low quartz (silicon dioxide), C_O-Mg_Si complex, charge -1, spin 1/2, about C1 symmetry, nucleus: O with 2 Si at 1.59 to 1.63 Å, 2.87 Å from the atom with the most spin by HSE06 → net p spin on the atom (in its PAW sphere) 0.010 electrons